Simulation summary

Q: What does PBE+D3(BJ) give for trigonal Hf3SnS8 (P-3m1, No. 164) (+3% isotropic strain within the (0001) plane)?
A: The computed smallest direct gap is 1.642 eV.